Relaxed structures from a DFT study of Ni(iPr-amd)2 adsorbed on Ni/Si-terminated NiSi(111) precovered with 7.8 Ni per nm²

They can include metastable forms and reference structures, such as a clean host or a free molecule. Learned potentials proposed many of the starting structures, and made any amorphous part.

A slab (C16H34N4Ni69Si64, net moment 0.7 μB), relaxed in rev-vdW-DF2 with the first 68 atoms held:
187
Lattice="12.7812 0 0 -2.3901 12.0786 0 0 0 27.5" pbc="T T F"
Si 12.391 1.375 6
Si 5.402 4.395 6
Si 11.195 7.415 6
Si 4.207 10.434 6
Ni 7.761 0.351 6.214
Ni 0.773 3.371 6.214
Ni 6.566 6.391 6.214
Ni -0.422 9.41 6.214
Si 2.795 2.331 6.349
Si 8.588 5.351 6.349
Si 1.6 8.37 6.349
Si 7.393 11.39 6.349
Si 8.068 2.721 6.425
Si 1.08 5.741 6.425
Si 6.873 8.76 6.425
Si -0.115 11.78 6.425
Ni 10.09 1.681 6.56
Ni 3.102 4.701 6.56
Ni 8.895 7.721 6.56
Ni 1.907 10.74 6.56
Si 5.46 0.657 6.774
Si 11.253 3.677 6.774
Si 4.265 6.697 6.774
Si 10.058 9.716 6.774
Ni 4.741 2.824 7.511
Ni 10.534 5.844 7.511
Ni 3.546 8.863 7.511
Ni 9.339 11.883 7.511
Ni 1.213 1.257 7.78
Ni 7.007 4.277 7.78
Ni 0.018 7.296 7.78
Ni 5.811 10.316 7.78
Si 7.483 0.404 8.517
Si 0.494 3.424 8.517
Si 6.288 6.443 8.517
Si -0.701 9.463 8.517
Ni 8.646 2.4 8.731
Ni 1.658 5.42 8.731
Ni 7.451 8.439 8.731
Ni 0.463 11.459 8.731
Si 10.668 1.36 8.866
Si 3.16 1.75 8.942
Si 3.68 4.379 8.866
Si 8.953 4.77 8.942
Si 9.473 7.399 8.866
Si 1.965 7.789 8.942
Si 2.485 10.419 8.866
Si 7.758 10.809 8.942
Ni 5.182 0.71 9.077
Ni 10.975 3.73 9.077
Ni 3.987 6.749 9.077
Ni 9.78 9.769 9.077
Si 6.345 2.706 9.291
Si -0.643 5.725 9.291
Si 5.15 8.745 9.291
Si -1.838 11.765 9.291
Ni -0.167 1.853 10.028
Ni 5.627 4.873 10.028
Ni -1.362 7.892 10.028
Ni 4.432 10.912 10.028
Ni 9.087 0.286 10.296
Ni 2.099 3.305 10.296
Ni 7.892 6.325 10.296
Ni 0.903 9.345 10.296
Si 8.368 2.453 11.033
Si 1.38 5.472 11.033
Si 7.173 8.492 11.033
Si 0.185 11.512 11.033
Ni 3.71 1.464 11.29
Ni 9.515 4.463 11.28
Ni 2.534 7.473 11.28
Ni 8.325 10.499 11.278
Si 5.753 0.365 11.383
Si 11.07 0.746 11.408
Si 11.543 3.355 11.398
Si 9.86 6.801 11.408
Si 10.367 9.406 11.407
Si 2.899 9.794 11.404
Si 4.027 3.828 11.475
Si 4.561 6.375 11.51
Ni 6.06 2.759 11.607
Ni -0.909 5.749 11.58
Ni 4.91 8.74 11.594
Ni -2.088 11.779 11.608
Si 1.389 1.759 11.817
Si 7.175 4.793 11.838
Si 0.218 7.795 11.829
Si 5.983 10.818 11.826
Ni 7.669 0.928 12.54
Ni -0.48 9.979 12.537
Ni 0.679 3.961 12.561
Ni 6.513 6.969 12.562
Ni 1.767 11.258 12.627
Ni 9.925 2.173 12.651
Ni 8.741 8.264 12.659
Ni 2.862 5.314 12.793
Ni 5.313 1.132 13.541
Ni 11.597 0.389 13.641
Si 3.17 1.615 13.61
Ni 11.135 4.078 13.568
Si 9.007 4.613 13.58
Ni 10.433 6.476 13.64
Si 2.114 7.528 13.618
Ni 3.478 9.387 13.622
Ni 9.995 10.128 13.605
Si 7.822 10.595 13.575
Ni 4.567 3.534 13.728
Ni 4.288 6.939 13.881
Ni 0.925 1.887 14.037
Si 6.821 2.704 14.026
Si -0.141 5.666 13.975
Ni 6.82 4.896 14.111
Ni -0.169 7.861 14.053
Si 5.724 8.654 14.115
Ni 5.595 10.857 14.06
Si -1.296 11.755 14.058
Si 1.229 9.736 14.295
Si 9.371 0.679 14.402
Si 2.317 3.792 14.409
Si 8.256 6.779 14.407
Si 3.334 11.353 14.716
Si 11.409 2.268 14.819
Ni 9.028 2.84 14.895
Si 10.365 8.355 14.891
Ni 0.972 11.886 14.903
Ni 7.977 8.909 14.987
Ni 7.277 0.866 15.16
Ni 1.853 5.974 15.182
Ni -0.804 9.943 15.215
Ni 0.189 3.88 15.338
Si 4.765 5.212 15.252
Ni 6.291 6.949 15.385
H 2.99 8.306 16.237
H 3.73 0.637 16.738
Ni 2.249 4.029 16.666
H 1.268 1.192 16.961
N 4.301 4.629 16.969
N 1.162 6.591 17.015
H 0.47 8.598 16.99
H 6.079 1.767 17.083
H 6.664 3.449 17.053
H 10.371 3.678 17.18
N 0.268 4.451 17.215
C 2.603 8.596 17.223
C 4.552 3.262 17.333
H 10.84 5.916 17.343
H 2.533 9.694 17.252
N 3.438 2.601 17.403
C 0.169 5.814 17.42
H 6.607 6.098 17.447
C 5.949 2.769 17.534
C 1.237 7.985 17.524
H 4.136 6.568 17.609
C 3.323 1.159 17.658
H -1.184 7.464 17.735
C 1.853 0.79 17.801
H -0.16 2.53 17.753
H -0.652 11.773 17.794
C -1.134 6.386 17.924
C 4.544 5.646 18.048
H 3.341 8.293 17.982
C -0.442 3.514 18.149
C 10.8 3.52 18.183
C 6.019 5.902 18.369
H 10.46 2.53 18.525
H 6.203 2.693 18.605
H 5.19 0.65 18.735
H 1.452 1.181 18.75
C 4.104 0.656 18.876
H 10.384 4.269 18.87
H 6.49 5.061 18.9
H 11.451 6.198 18.988
H 6.101 6.795 19.006
C 1.028 8.112 19.044
H 2.681 5.2 19.072
H 1.404 11.701 19.091
C 3.75 5.313 19.305
H 0.004 7.937 19.387
H 1.306 9.132 19.35
H 1.228 3.474 19.547
C 0.139 3.623 19.562
H 1.696 7.413 19.571
H 3.863 1.27 19.759
H 4.105 4.381 19.774
H -0.067 4.608 20.011
H 3.864 6.124 20.041
H -0.309 2.858 20.215

A slab (C16H34N4Ni69Si64), relaxed in rev-vdW-DF2 with the first 68 atoms held:
187
Lattice="12.7812 0 0 -2.3901 12.0786 0 0 0 27.5" pbc="T T F"
Si 12.391 1.375 6
Si 5.402 4.395 6
Si 11.195 7.415 6
Si 4.207 10.434 6
Ni 7.761 0.351 6.214
Ni 0.773 3.371 6.214
Ni 6.566 6.391 6.214
Ni -0.422 9.41 6.214
Si 2.795 2.331 6.349
Si 8.588 5.351 6.349
Si 1.6 8.37 6.349
Si 7.393 11.39 6.349
Si 8.068 2.721 6.425
Si 1.08 5.741 6.425
Si 6.873 8.76 6.425
Si -0.115 11.78 6.425
Ni 10.09 1.681 6.56
Ni 3.102 4.701 6.56
Ni 8.895 7.721 6.56
Ni 1.907 10.74 6.56
Si 5.46 0.657 6.774
Si 11.253 3.677 6.774
Si 4.265 6.697 6.774
Si 10.058 9.716 6.774
Ni 4.741 2.824 7.511
Ni 10.534 5.844 7.511
Ni 3.546 8.863 7.511
Ni 9.339 11.883 7.511
Ni 1.213 1.257 7.78
Ni 7.007 4.277 7.78
Ni 0.018 7.296 7.78
Ni 5.811 10.316 7.78
Si 7.483 0.404 8.517
Si 0.494 3.424 8.517
Si 6.288 6.443 8.517
Si -0.701 9.463 8.517
Ni 8.646 2.4 8.731
Ni 1.658 5.42 8.731
Ni 7.451 8.439 8.731
Ni 0.463 11.459 8.731
Si 10.668 1.36 8.866
Si 3.16 1.75 8.942
Si 3.68 4.379 8.866
Si 8.953 4.77 8.942
Si 9.473 7.399 8.866
Si 1.965 7.789 8.942
Si 2.485 10.419 8.866
Si 7.758 10.809 8.942
Ni 5.182 0.71 9.077
Ni 10.975 3.73 9.077
Ni 3.987 6.749 9.077
Ni 9.78 9.769 9.077
Si 6.345 2.706 9.291
Si -0.643 5.725 9.291
Si 5.15 8.745 9.291
Si -1.838 11.765 9.291
Ni -0.167 1.853 10.028
Ni 5.627 4.873 10.028
Ni -1.362 7.892 10.028
Ni 4.432 10.912 10.028
Ni 9.087 0.286 10.296
Ni 2.099 3.305 10.296
Ni 7.892 6.325 10.296
Ni 0.903 9.345 10.296
Si 8.368 2.453 11.033
Si 1.38 5.472 11.033
Si 7.173 8.492 11.033
Si 0.185 11.512 11.033
Ni 3.724 1.434 11.243
Ni 9.531 4.456 11.264
Ni 2.515 7.501 11.278
Ni 8.31 10.508 11.291
Si 11.061 0.768 11.403
Si 11.59 3.376 11.41
Si 4.101 3.742 11.439
Si 4.555 6.404 11.393
Si 9.885 6.77 11.403
Si 10.328 9.388 11.387
Si 5.731 0.332 11.545
Si 2.849 9.848 11.511
Ni 6.112 2.71 11.562
Ni -0.879 5.733 11.616
Ni 4.866 8.792 11.626
Ni -2.104 11.795 11.586
Si 7.181 4.777 11.838
Si 0.2 7.8 11.812
Si 5.98 10.818 11.809
Si 1.429 1.754 11.851
Ni 7.684 0.931 12.518
Ni 6.475 6.952 12.549
Ni 9.941 2.258 12.628
Ni 0.75 3.925 12.558
Ni 2.973 5.22 12.634
Ni 8.73 8.182 12.648
Ni -0.557 10.002 12.552
Ni 1.656 11.345 12.754
Ni 9.883 10.133 13.534
Ni 11.601 0.451 13.643
Si 3.459 1.433 13.584
Ni 11.23 4.063 13.633
Si 9.045 4.512 13.562
Ni 10.414 6.394 13.637
Ni 4.115 7.206 13.563
Si 1.979 7.66 13.611
Si 7.752 10.668 13.601
Ni 4.759 3.259 13.672
Ni 3.32 9.667 13.867
Ni -0.289 7.928 14.026
Si -1.393 11.676 14.025
Ni 5.659 0.527 14.107
Ni 1.116 1.788 14.094
Ni 6.827 4.712 14.085
Si -0.079 5.707 14.074
Si 5.573 8.795 14.133
Ni 5.537 11.018 14.056
Si 6.933 2.452 14.192
Si 9.373 0.802 14.273
Si 2.497 3.651 14.327
Si 8.185 6.669 14.393
Si 1.037 9.81 14.363
Si 4.56 5.29 14.672
Si 10.251 8.314 14.729
Si 11.608 2.303 14.933
Ni 2.174 5.822 14.878
Ni 7.817 8.853 14.857
Ni 9.191 2.865 15.019
Ni 6.098 6.886 15.121
Ni 0.649 11.951 15.057
Ni 0.444 3.89 15.216
Ni -1.039 9.927 15.463
Ni 7.591 0.882 15.653
Si 3.875 11.037 15.753
H 4.087 2.49 16.342
Ni 1.729 10.348 16.436
H 0.328 7.593 16.484
H 6.923 11.539 16.613
H 8.78 9.915 16.683
N 0.657 12.029 17.023
N -1.349 10.811 17.212
H 4.995 0.525 17.296
N 4.506 10.193 17.262
H 8.126 0.6 17.432
C 3.981 2.337 17.425
H 9.726 8.581 17.41
H 5.593 7.81 17.459
N 2.562 8.955 17.483
C 0.408 7.715 17.571
C 9.268 9.561 17.61
C 6.413 11.779 17.552
C -0.599 11.862 17.551
C 4.034 0.842 17.738
H 3.071 2.861 17.747
H 2.35 6.845 17.655
C 3.864 9.037 17.653
H 0.28 1.224 17.929
H 4.845 2.827 17.902
H -0.12 8.638 17.851
H -0.1 6.855 18.036
C 1.854 7.764 18.026
H 4.197 6.949 18.145
C 4.73 7.904 18.148
H 6.367 9.749 18.145
C 5.653 10.591 18.11
C 10.288 10.556 18.131
H 9.567 0.046 18.268
H 9.745 11.504 18.297
C 1.202 0.873 18.424
H 8.49 9.414 18.376
H 1.864 1.73 18.509
C 4.145 0.511 19.23
H 5.129 8.072 19.16
H 0.935 0.538 19.434
H -1.655 8.984 19.384
H 1.855 11.502 19.372
C -1.981 10.029 19.488
C 5.179 10.909 19.534
H 4.578 11.831 19.53
H 5.048 0.994 19.634
C 1.895 7.805 19.56
H 3.296 0.866 19.828
H 1.373 8.709 19.914
H -1.13 10.607 19.874
H 1.378 6.926 19.973
H 2.916 7.821 19.962
H 4.557 10.108 19.957
H 9.993 10.058 20.236
H 6.044 11.063 20.198

A slab (C16H34N4Ni69Si64), relaxed in rev-vdW-DF2 with the first 68 atoms held:
187
Lattice="12.7812 0 0 -2.3901 12.0786 0 0 0 27.5" pbc="T T F"
Si 12.391 1.375 6
Si 5.402 4.395 6
Si 11.195 7.415 6
Si 4.207 10.434 6
Ni 7.761 0.351 6.214
Ni 0.773 3.371 6.214
Ni 6.566 6.391 6.214
Ni -0.422 9.41 6.214
Si 2.795 2.331 6.349
Si 8.588 5.351 6.349
Si 1.6 8.37 6.349
Si 7.393 11.39 6.349
Si 8.068 2.721 6.425
Si 1.08 5.741 6.425
Si 6.873 8.76 6.425
Si -0.115 11.78 6.425
Ni 10.09 1.681 6.56
Ni 3.102 4.701 6.56
Ni 8.895 7.721 6.56
Ni 1.907 10.74 6.56
Si 5.46 0.657 6.774
Si 11.253 3.677 6.774
Si 4.265 6.697 6.774
Si 10.058 9.716 6.774
Ni 4.741 2.824 7.511
Ni 10.534 5.844 7.511
Ni 3.546 8.863 7.511
Ni 9.339 11.883 7.511
Ni 1.213 1.257 7.78
Ni 7.007 4.277 7.78
Ni 0.018 7.296 7.78
Ni 5.811 10.316 7.78
Si 7.483 0.404 8.517
Si 0.494 3.424 8.517
Si 6.288 6.443 8.517
Si -0.701 9.463 8.517
Ni 8.646 2.4 8.731
Ni 1.658 5.42 8.731
Ni 7.451 8.439 8.731
Ni 0.463 11.459 8.731
Si 10.668 1.36 8.866
Si 3.16 1.75 8.942
Si 3.68 4.379 8.866
Si 8.953 4.77 8.942
Si 9.473 7.399 8.866
Si 1.965 7.789 8.942
Si 2.485 10.419 8.866
Si 7.758 10.809 8.942
Ni 5.182 0.71 9.077
Ni 10.975 3.73 9.077
Ni 3.987 6.749 9.077
Ni 9.78 9.769 9.077
Si 6.345 2.706 9.291
Si -0.643 5.725 9.291
Si 5.15 8.745 9.291
Si -1.838 11.765 9.291
Ni -0.167 1.853 10.028
Ni 5.627 4.873 10.028
Ni -1.362 7.892 10.028
Ni 4.432 10.912 10.028
Ni 9.087 0.286 10.296
Ni 2.099 3.305 10.296
Ni 7.892 6.325 10.296
Ni 0.903 9.345 10.296
Si 8.368 2.453 11.033
Si 1.38 5.472 11.033
Si 7.173 8.492 11.033
Si 0.185 11.512 11.033
Ni 3.721 1.444 11.284
Ni 9.52 4.456 11.275
Ni 2.532 7.484 11.281
Ni 8.307 10.514 11.29
Si 5.75 0.332 11.41
Si 4.069 3.779 11.395
Si 4.577 6.394 11.399
Si 9.885 6.775 11.404
Si 10.345 9.416 11.389
Si 2.881 9.813 11.412
Si 11.022 0.792 11.486
Si 11.542 3.347 11.502
Ni 6.081 2.723 11.576
Ni -0.888 5.72 11.597
Ni 4.899 8.773 11.61
Ni -2.123 11.817 11.616
Si 1.383 1.775 11.84
Si 7.2 4.779 11.826
Si 0.188 7.798 11.824
Si 5.983 10.832 11.833
Ni 6.505 6.962 12.541
Ni -0.516 9.987 12.538
Ni 7.662 0.948 12.561
Ni 0.707 3.95 12.563
Ni 2.952 5.24 12.647
Ni 8.753 8.221 12.638
Ni 1.738 11.25 12.654
Ni 9.854 2.275 12.764
Ni 5.362 1.047 13.607
Si 3.217 1.576 13.586
Ni 4.633 3.444 13.615
Si 9.08 4.513 13.601
Ni 10.45 6.375 13.631
Ni 4.182 7.135 13.577
Si 2.017 7.6 13.577
Ni 9.912 10.173 13.553
Si 7.768 10.66 13.613
Ni 3.41 9.479 13.654
Ni 11.557 0.505 13.774
Ni 11.244 3.93 13.873
Si 6.85 2.648 13.97
Ni 6.814 4.845 14.049
Si -1.346 11.755 14.012
Ni 1.013 1.872 14.107
Si -0.094 5.647 14.1
Ni -0.208 7.849 14.058
Si 5.682 8.751 14.051
Ni 5.51 10.969 14.068
Si 9.312 0.726 14.405
Si 2.456 3.754 14.381
Si 8.219 6.701 14.353
Si 1.185 9.754 14.402
Si 4.545 5.344 14.83
Si 10.309 8.326 14.76
Ni 7.939 8.855 14.898
Si 3.24 11.341 14.891
Ni 0.865 11.901 14.92
Ni 2.158 5.887 14.958
Ni 8.934 2.848 15.065
Ni 6.153 6.92 15.188
Ni -0.906 9.926 15.167
Si 11.711 2.225 15.264
Ni 0.483 3.936 15.353
Ni 7.195 0.887 15.462
H 10.08 4.959 16.418
H 5.846 3.875 16.643
H 0.885 0.329 16.825
H 5.018 2.339 16.9
H 8.538 9.864 16.914
H 5.997 10.276 16.914
N 8.415 2.97 16.973
H 10.592 10.775 17.048
N 11.369 1.704 17.121
C 7.162 2.257 17.06
H 1.094 2.966 17.158
C 5.851 2.958 17.248
H 7.543 4.833 17.217
Ni 9.38 1.311 17.278
C 11.609 0.315 17.383
N 7.476 0.959 17.399
C 9.63 5.164 17.4
H 9.336 6.225 17.411
C -2.196 11.812 17.435
H 4.758 0.222 17.493
N 8.08 11.798 17.547
H 6.56 8.747 17.61
C 8.402 4.298 17.668
C 6.561 9.84 17.75
C 7.996 10.339 17.771
H 11.527 3.603 17.893
H 4.545 11.176 18.086
C 11.944 2.627 18.17
C 0.687 2.779 18.175
H 10.398 5.035 18.177
H 5.667 3.251 18.295
C 6.752 0.129 18.402
C 5.232 0.287 18.484
H -1.807 11.788 18.467
H 1.207 1.902 18.586
H 6.063 10.062 18.704
H 0.949 3.651 18.793
H 4.923 1.218 18.978
C 8.658 9.911 19.085
H 9.736 10.103 19.119
H 2.458 11.525 19.082
C 8.173 4.188 19.18
H 8.507 8.829 19.219
H 7.285 3.601 19.444
H 10.359 2.076 19.565
C 11.448 2.235 19.561
H 8.041 5.199 19.598
H 8.478 0.196 19.738
H 9.044 3.733 19.671
C 7.389 0.348 19.777
H 11.928 1.306 19.91
H 8.179 10.429 19.932
H 7.199 1.371 20.138
H 11.694 3.029 20.281
H 4.57 11.722 20.506

A slab (C16H34N4Ni69Si64, net moment 0.7 μB), relaxed in rev-vdW-DF2 with the first 68 atoms held:
187
Lattice="12.7812 0 0 -2.3901 12.0786 0 0 0 27.5" pbc="T T F"
Si 12.391 1.375 6
Si 5.402 4.395 6
Si 11.195 7.415 6
Si 4.207 10.434 6
Ni 7.761 0.351 6.214
Ni 0.773 3.371 6.214
Ni 6.566 6.391 6.214
Ni -0.422 9.41 6.214
Si 2.795 2.331 6.349
Si 8.588 5.351 6.349
Si 1.6 8.37 6.349
Si 7.393 11.39 6.349
Si 8.068 2.721 6.425
Si 1.08 5.741 6.425
Si 6.873 8.76 6.425
Si -0.115 11.78 6.425
Ni 10.09 1.681 6.56
Ni 3.102 4.701 6.56
Ni 8.895 7.721 6.56
Ni 1.907 10.74 6.56
Si 5.46 0.657 6.774
Si 11.253 3.677 6.774
Si 4.265 6.697 6.774
Si 10.058 9.716 6.774
Ni 4.741 2.824 7.511
Ni 10.534 5.844 7.511
Ni 3.546 8.863 7.511
Ni 9.339 11.883 7.511
Ni 1.213 1.257 7.78
Ni 7.007 4.277 7.78
Ni 0.018 7.296 7.78
Ni 5.811 10.316 7.78
Si 7.483 0.404 8.517
Si 0.494 3.424 8.517
Si 6.288 6.443 8.517
Si -0.701 9.463 8.517
Ni 8.646 2.4 8.731
Ni 1.658 5.42 8.731
Ni 7.451 8.439 8.731
Ni 0.463 11.459 8.731
Si 10.668 1.36 8.866
Si 3.16 1.75 8.942
Si 3.68 4.379 8.866
Si 8.953 4.77 8.942
Si 9.473 7.399 8.866
Si 1.965 7.789 8.942
Si 2.485 10.419 8.866
Si 7.758 10.809 8.942
Ni 5.182 0.71 9.077
Ni 10.975 3.73 9.077
Ni 3.987 6.749 9.077
Ni 9.78 9.769 9.077
Si 6.345 2.706 9.291
Si -0.643 5.725 9.291
Si 5.15 8.745 9.291
Si -1.838 11.765 9.291
Ni -0.167 1.853 10.028
Ni 5.627 4.873 10.028
Ni -1.362 7.892 10.028
Ni 4.432 10.912 10.028
Ni 9.087 0.286 10.296
Ni 2.099 3.305 10.296
Ni 7.892 6.325 10.296
Ni 0.903 9.345 10.296
Si 8.368 2.453 11.033
Si 1.38 5.472 11.033
Si 7.173 8.492 11.033
Si 0.185 11.512 11.033
Ni 3.708 1.467 11.292
Ni 9.516 4.459 11.264
Ni 2.528 7.472 11.252
Ni 8.331 10.496 11.276
Si 5.746 0.363 11.387
Si 11.077 0.738 11.399
Si 11.551 3.352 11.388
Si 9.858 6.805 11.397
Si 10.385 9.412 11.411
Si 2.901 9.788 11.422
Si 4.026 3.826 11.491
Si 4.549 6.371 11.533
Ni 6.055 2.763 11.615
Ni -0.911 5.754 11.574
Ni 4.913 8.742 11.581
Ni -2.077 11.777 11.612
Si 1.394 1.765 11.827
Si 7.174 4.79 11.828
Si 5.984 10.818 11.831
Si 0.219 7.802 11.851
Ni 7.664 0.924 12.54
Ni 6.517 6.967 12.544
Ni 9.925 2.156 12.645
Ni 0.67 3.966 12.576
Ni -0.459 9.975 12.556
Ni 1.772 11.256 12.637
Ni 8.746 8.278 12.65
Ni 2.841 5.316 12.784
Ni 5.301 1.159 13.542
Ni 11.116 4.074 13.53
Ni 11.606 0.372 13.627
Si 3.178 1.676 13.63
Si 9.006 4.634 13.555
Ni 10.437 6.498 13.625
Si 2.192 7.517 13.584
Ni 3.52 9.354 13.649
Ni 10.016 10.12 13.617
Si 7.834 10.578 13.573
Ni 4.569 3.619 13.791
Ni 0.942 1.912 14.048
Si 6.802 2.737 14.036
Si -0.2 5.66 13.96
Ni 4.363 6.78 13.974
Ni 6.842 4.941 14.105
Ni -0.104 7.859 14.1
Si 5.734 8.602 14.105
Ni 5.611 10.825 14.068
Si -1.289 11.768 14.058
Si 1.269 9.732 14.344
Si 9.378 0.668 14.399
Si 8.272 6.804 14.387
Si 2.334 3.845 14.495
Si 3.339 11.355 14.692
Si 11.415 2.261 14.763
Ni 9.02 2.851 14.868
Si 10.41 8.357 14.91
Ni 0.959 11.908 14.893
Ni 8.003 8.912 15.007
Ni 7.284 0.872 15.123
Ni 1.702 6.001 15.1
Ni -0.78 9.961 15.222
Ni 0.178 3.872 15.388
Si 4.963 5.149 15.471
Ni 6.359 6.978 15.464
H 2.81 8.458 16.169
H 9.733 4.283 16.378
H 0.911 1.763 16.691
Ni 2.324 4.371 16.736
H 3.238 0.771 16.901
H 6.507 2.549 16.906
N -0.436 4.622 17.047
H 3.834 7.306 17.021
N 1.307 6.172 17.079
N 4.752 4.527 17.159
C 3.02 8.03 17.156
H 5.425 1.186 17.307
N 3.259 2.822 17.417
C 4.519 3.143 17.395
H 7.265 5.622 17.404
H 11.462 2.834 17.457
C 9.871 4.221 17.477
C 0.045 5.778 17.477
C 1.296 1.355 17.636
C 5.685 2.222 17.567
H -0.949 7.633 17.634
H 0.975 0.304 17.702
C 2.811 1.441 17.699
H 0.995 8.16 17.722
C 11.317 3.87 17.811
C 1.795 7.402 17.789
H 3.384 8.848 17.8
H 9.208 3.435 17.867
H 9.544 5.184 17.893
H 5 6.319 18.174
C 5.324 5.277 18.327
C -0.827 6.729 18.26
C 6.849 5.28 18.367
H 10.958 6.317 18.416
H 0.849 1.918 18.47
H 6.074 2.233 18.6
H 7.249 4.28 18.582
C 3.273 0.948 19.076
H 4.36 0.863 19.179
H 7.201 5.967 19.154
H -0.416 7.048 19.225
C 11.573 3.836 19.325
C 2.104 7.116 19.271
H 0.45 12.033 19.26
H 3.133 6.752 19.377
H -0.144 3.655 19.534
H 3.653 4.657 19.601
C 4.744 4.774 19.651
H 1.44 6.364 19.717
H 10.993 3.011 19.766
H 11.274 4.76 19.837
H 2.901 1.632 19.856
H 5.181 3.806 19.941
H 2.02 8.044 19.857
H 4.982 5.492 20.45

A slab (C16H34N4Ni69Si64), relaxed in rev-vdW-DF2 with the first 68 atoms held:
187
Lattice="12.7812 0 0 -2.3901 12.0786 0 0 0 27.5" pbc="T T F"
Si 12.391 1.375 6
Si 5.402 4.395 6
Si 11.195 7.415 6
Si 4.207 10.434 6
Ni 7.761 0.351 6.214
Ni 0.773 3.371 6.214
Ni 6.566 6.391 6.214
Ni -0.422 9.41 6.214
Si 2.795 2.331 6.349
Si 8.588 5.351 6.349
Si 1.6 8.37 6.349
Si 7.393 11.39 6.349
Si 8.068 2.721 6.425
Si 1.08 5.741 6.425
Si 6.873 8.76 6.425
Si -0.115 11.78 6.425
Ni 10.09 1.681 6.56
Ni 3.102 4.701 6.56
Ni 8.895 7.721 6.56
Ni 1.907 10.74 6.56
Si 5.46 0.657 6.774
Si 11.253 3.677 6.774
Si 4.265 6.697 6.774
Si 10.058 9.716 6.774
Ni 4.741 2.824 7.511
Ni 10.534 5.844 7.511
Ni 3.546 8.863 7.511
Ni 9.339 11.883 7.511
Ni 1.213 1.257 7.78
Ni 7.007 4.277 7.78
Ni 0.018 7.296 7.78
Ni 5.811 10.316 7.78
Si 7.483 0.404 8.517
Si 0.494 3.424 8.517
Si 6.288 6.443 8.517
Si -0.701 9.463 8.517
Ni 8.646 2.4 8.731
Ni 1.658 5.42 8.731
Ni 7.451 8.439 8.731
Ni 0.463 11.459 8.731
Si 10.668 1.36 8.866
Si 3.16 1.75 8.942
Si 3.68 4.379 8.866
Si 8.953 4.77 8.942
Si 9.473 7.399 8.866
Si 1.965 7.789 8.942
Si 2.485 10.419 8.866
Si 7.758 10.809 8.942
Ni 5.182 0.71 9.077
Ni 10.975 3.73 9.077
Ni 3.987 6.749 9.077
Ni 9.78 9.769 9.077
Si 6.345 2.706 9.291
Si -0.643 5.725 9.291
Si 5.15 8.745 9.291
Si -1.838 11.765 9.291
Ni -0.167 1.853 10.028
Ni 5.627 4.873 10.028
Ni -1.362 7.892 10.028
Ni 4.432 10.912 10.028
Ni 9.087 0.286 10.296
Ni 2.099 3.305 10.296
Ni 7.892 6.325 10.296
Ni 0.903 9.345 10.296
Si 8.368 2.453 11.033
Si 1.38 5.472 11.033
Si 7.173 8.492 11.033
Si 0.185 11.512 11.033
Ni 3.723 1.433 11.251
Ni 9.532 4.456 11.26
Ni 2.514 7.499 11.271
Ni 8.31 10.508 11.287
Si 11.058 0.769 11.395
Si 11.593 3.38 11.41
Si 4.553 6.401 11.391
Si 9.886 6.769 11.401
Si 10.332 9.391 11.382
Si 5.733 0.331 11.547
Si 4.101 3.74 11.45
Si 2.85 9.848 11.52
Ni 6.111 2.707 11.566
Ni -0.878 5.739 11.622
Ni 4.866 8.794 11.625
Ni -2.105 11.797 11.581
Si 7.178 4.777 11.834
Si 0.195 7.806 11.808
Si 5.977 10.82 11.812
Si 1.429 1.755 11.851
Ni 7.691 0.931 12.52
Ni 6.472 6.955 12.55
Ni 9.944 2.26 12.625
Ni 0.75 3.929 12.562
Ni 2.97 5.217 12.648
Ni 8.727 8.178 12.64
Ni -0.559 10.013 12.567
Ni 1.66 11.347 12.759
Ni 9.874 10.129 13.518
Ni 11.599 0.458 13.628
Si 3.442 1.41 13.604
Ni 11.227 4.075 13.627
Si 9.043 4.524 13.551
Ni 10.405 6.406 13.64
Ni 4.113 7.208 13.55
Si 1.975 7.648 13.593
Si 7.753 10.672 13.593
Ni 4.758 3.229 13.694
Ni 3.329 9.671 13.879
Ni -0.302 7.924 14.018
Si -1.422 11.689 14.026
Ni 5.66 0.561 14.105
Ni 1.111 1.796 14.091
Ni 6.829 4.719 14.08
Si -0.089 5.716 14.091
Si 5.579 8.796 14.111
Ni 5.551 11.021 14.07
Si 6.951 2.466 14.187
Si 9.386 0.803 14.282
Si 2.511 3.648 14.346
Si 1.047 9.784 14.346
Si 8.18 6.677 14.399
Si 4.567 5.282 14.642
Si 10.206 8.317 14.757
Si 11.607 2.309 14.918
Ni 2.174 5.833 14.887
Ni 7.817 8.859 14.857
Ni 9.211 2.882 15.006
Ni 6.088 6.886 15.118
Ni 0.607 11.885 15.057
Ni 0.444 3.893 15.206
Ni -1.063 9.913 15.399
Ni 7.618 0.915 15.666
Si 3.912 11.099 15.743
Ni 1.861 10.324 16.395
H 4.238 1.442 16.539
H 2.268 6.963 16.496
H 8.799 10.423 16.557
H 8.864 0.279 16.829
H 0.192 8.37 16.869
N 0.71 11.892 17.018
H 1.874 2.189 17.077
N -1.225 10.579 17.234
H 9.357 11.979 17.222
H 4.895 7.112 17.257
N 2.757 8.838 17.331
N 4.508 10.317 17.312
H 10.066 8.203 17.359
C 3.73 1.111 17.46
C 2.109 7.519 17.474
C 9.147 10.928 17.477
H 0.083 6.774 17.633
C 4.036 9.046 17.562
C 0.617 7.736 17.66
H 6.063 8.35 17.74
C 8.339 0.182 17.82
C 2.693 2.179 17.812
H 3.171 3.171 17.785
C -0.287 11.332 17.787
H 7.448 0.831 17.898
C 5.045 7.983 17.921
H 6.529 10.211 17.902
C 10.378 10.248 18.07
C 5.627 10.805 18.137
H 8.341 10.899 18.222
H 5.549 1.851 18.346
C 10.164 8.755 18.307
H 5.381 0.076 18.442
H 3.515 6.065 18.404
H 9.084 0.584 18.524
C 4.838 1.027 18.521
C 2.586 6.603 18.614
H 0.437 8.224 18.633
H 2.27 2.041 18.819
H 1.809 5.844 18.781
H 10.989 8.312 18.88
H 9.232 8.606 18.875
H 4.98 7.628 18.958
H 10.512 10.701 19.062
C -0.229 11.524 19.29
H 2.701 7.177 19.548
H 4.468 1.142 19.552
C 5.322 10.671 19.635
H 0.758 11.869 19.593
H 1.416 0.169 19.654
H -0.416 10.567 19.797
H 5.081 9.641 19.924
H 4.472 11.312 19.913
H 6.197 10.989 20.222
